| Crystal | Symmetry | Case | Functional | Remark | Result |
|---|---|---|---|---|---|
| Co2PtNi | Pmmm | using the Co2PtPd cell parameters | PBEsol | - | calculated electronic band gap 0.0 eV |
| KLiTa2O6 | Pmm2 | - | PBEsol | - | unit cell dimension a 3.969 Å; length of lattice vector b 7.935 Å; unit-cell edge length c 3.980 Å; calculated density 6.676 g cm⁻³; mean nearest-neighbor separation 2.027 Å |
| ordered W0.5Mo0.5 | R-3m | - | PBE | - | heat of formation 0.4 eV/atom |
| PtGeSeTe | P4/mmm | - | r2SCAN | - | calculated density 9.242 g cm⁻³; mean nearest-neighbor separation 2.761 Å; unit cell dimension a 3.905 Å; unit-cell edge length c 5.587 Å; average nearest-neighbor distance at the 6-coordinate Pt site 2.772 Å |
| PbCdS2 | R-3m | - | PBEsol | - | lowest zone-center optical phonon frequency (negative if imaginary) 67.15 cm-1 |
| Sc3InAl3N7 | I4mm | +4.5% shear, axes [110] and [001] | PBEsol | doubtful: the gap is so narrow that the bands may be inverted | harmonic mean of the directional hole effective masses 0.526 mₑ |
| Pb2AlTaO6 | P4/mmm | - | LAK | - | volume 12 Å^3/atom |
| Cu2SnO3 | Cc | - | PBEsol | doubtful: the gap is so narrow that the bands may be inverted | harmonic mean of the directional hole effective masses 4.568 mₑ |
| HfNi12Ga3 | P4/mmm | biaxial ε_∥ = +2%, (001) plane | r2SCAN | doubtful | N(E) within ~0.4 eV of E_F 0.625 states/eV per atom; spin polarization near E_F -43.82 %; strain-induced change in total energy 7.026 meV per atom; average in-plane normal stress (+ tensile, − compressive) 4.340 GPa |
| ordered Zn0.5Cd0.5In2Se4 | C2 | - | PBEsol+D3(BJ) | doubtful: it includes the strain energy of another functional's geometry | heat of formation -0.5 eV/atom |
| Mg3Zn3TeS2Se3 | P31m | - | PET-OMat-S (machine-learned potential) | - | volume 25 Å^3/atom |
| Ca2Ni3Ge2 | Pmma | - | PBE | - | highest spin moment of any atom 0.000 μ_B |